Computed values

DFT (LDA) run on ZrTeS4 (No. 12), 2D form, 3 layers finished: electron affinity χ = 5.07 eV
HISS run on NbW2Mo4 (No. 107), (110) surface plane, 11.1 Å film (remark: doubtful) finished: mean density of states in a window of roughly ±0.2 eV centred on E_F = 0.505 states/eV per atom
optB88-vdW run on Sr4RhAg (No. 15), (001) surface plane, 11.5 Å film finished: electron work function = 1.28 eV
GAM run on Mg2ZnN2 (No. 139), (100) surface plane, 6.3 Å film finished: electron work function = 3.03 eV
DFT-PBEsol run on Cs4RhO4 (No. 87), (100) surface plane, 17.2 Å film (remark: not the ground state) finished: electron affinity χ = 1.51 eV
DFT (r2SCAN) run on Hf3Zr5N8 (No. 2), C at the N position (C_N) (site 2 of 4), 1 in 16 finished: a = 3.233 Å, b-axis lattice constant = 5.610 Å, c lattice constant = 10.70 Å, mean dopant–neighbour distance over the 6 closest atoms = 2.271 Å, lattice volume change on a per-atom basis = 0.487 %
PBEsol+DMFT run on Fe5Al8 (No. 217), Hf at the Al position (Hf_Al) (12-fold site), 1 in 16 finished: largest long-lived d-shell local moment in the paramagnetic state = 1.255 Bohr magnetons, largest instantaneous d-shell moment m_inst = 2.048 Bohr magnetons
DFT-PBEsol run on Y5ErO9 (No. 157), middle pair (remark: doubtful) finished: pair interaction energy E_int (negative values indicate attraction) = 0.100 eV